We ran HISS on a Si dangling bond (backed by three Si, a centre of the Pb family) with added OH near the interface of SiO2 on Si(001) (model 3) (0.9 Å into the Si from interface 1) (remark: one site in one model; one charge is only metastable; a lower structure may be missing; the passivant also bonds to other atoms; its rebonding leaves an atom further out short of a bond; its depth differs with its charge; the same calculation in HSE06 missed its lab check) and found that its transition level above valence band of Si (+2/+1) is -0.06 eV.